Simulation summary

DFT (r2SCAN) run on NaScB2O5 [No. 14] finished: magnitude of the Sc quadrupole coupling constant = 12.3 MHz, highest ν_NQR(Sc) = 2.55 MHz
DFT (r2SCAN) run on Ca5AgAl2 [No. 140] finished: average Bader volume of Ca = 18.2 Å3, average Bader volume of Ag = 57.3 Å3, average Bader volume of Al = 48.7 Å3
DFT (r2SCAN) run on KBaSbO4 [I4mm] finished: electron effective mass in the ab plane = 0.48 m_0, electron mass parallel to the c-axis = 0.85 m_0
DFT (r2SCAN) run on AgSO4 [No. 62] finished: heat of formation = -1.01 eV atom⁻¹
DFT (r2SCAN) run on YCu4Au3O12 [No. 204] finished: ratio of bulk modulus to shear modulus = 2.02, longitudinal sound velocity vL = 6.06 km s⁻¹, shear-wave speed cs = 3.31 km s⁻¹, average elastic wave velocity vm = 3.69 km s⁻¹, Debye temperature (ΘD) = 505 K, minimum lattice thermal conductivity = 1.5 W/(m·K)
DFT (r2SCAN) run on LaIr [No. 62] finished: imaginary part of the interband dielectric function at 3 eV = 18, imaginary part of the interband dielectric function at 5 eV = 8.2
DFT (r2SCAN) run on V4CuAuC2 [P-6m2] finished: Drude plasma frequency = 3.99 eV, rms electron group velocity at EF = 3.24 ×10⁵ m/s, bulk resistivity × electron mean free path = 10.7 ×10⁻¹⁶ Ω m², min. plasma freq. = 3.87 eV, ωp,max = 4.21 eV, ρλ product along the best axis = 10.2 ×10⁻¹⁶ Ω m²
DFT (r2SCAN) run on Rb2SrPbF6 [No. 225] finished: heat of formation = -3.12 eV atom⁻¹
DFT (r2SCAN) run on Sc5Hf [Amm2] finished: normalized volume derivative of the magnetic moment, (V/M)(dM/dV) = 0.11, bulk modulus = 63.5 GPa
DFT (r2SCAN) run on Ba3Si4 [No. 136] finished: theoretical lowest direct bandgap = 0.10 eV
r2SCAN+rVV10 run on C8H18Cd2Cl4N2O6 [P21/c] finished: elastic stiffness C44 = 10.9 GPa, elastic stiffness C55 = 12.0 GPa, elastic stiffness C66 = 14.2 GPa, elastic stiffness C15 = 5.0 GPa, elastic stiffness C25 = 5.8 GPa, elastic stiffness C35 = 5.9 GPa
DFT (r2SCAN) run on BaFe2GeN2 [No. 11] (remark: elastically unstable) finished: volumetric mass density = 5.24 g cm⁻³
DFT (r2SCAN) run on Sc3NiRu2Sn3 [P-62m] finished: heat of formation = -0.60 eV atom⁻¹
DFT (r2SCAN) run on Ca2Au6In [No. 164] finished: imaginary part of the interband dielectric function at 3 eV = 4.9, imaginary part of the interband dielectric function at 5 eV = 5.9
r2SCAN+rVV10 run on RuBrCl5 [No. 15] finished: largest magnetic moment from the spin density integrated over an atomic sphere = 1.20 μB, energy of the lowest competing magnetic order relative to the lowest altermagnetic order = -2.9 meV per magnetic atom
DFT (r2SCAN) run on RuRhGaSn [No. 216] finished: modulus of elasticity in shear = 61.0 GPa, Young's modulus (Y) = 166 GPa, Poisson ratio = 0.36, volumetric mass density = 10.8 g cm⁻³, bulk modulus = 197 GPa, AU = 0.33